First-principles data

Formula; Symmetry; Theory; Computed VBM–CBM gap [eV]
Sr2V2OF10; Cmce; HSE; 0.0
GaRhRuGe; F-43m; HSE; 0.0
C7H14O6; C2; HSE; 6.6
Li2WP2O8; P21/c; HSE; 2.0
MgMnV2O6; C2/c; HSE; 2.2
MgAg2GeTe4; I-42m; HSE; 0.8
MnCsSe2; C2/c; r2SCAN+rVV10; 0.5
ZrGeTeSe3; Cmc21; r2SCAN+rVV10; 0.6
PuCr4Se8; R-3m; r²SCAN; 0.0
Bi4Pd4Hf3; I-42m; HSE; 0.3
Al4Ga2Hf3; C2/m; r²SCAN; 0.0
RhCr2Te4; Fdd2; HSE; 0.0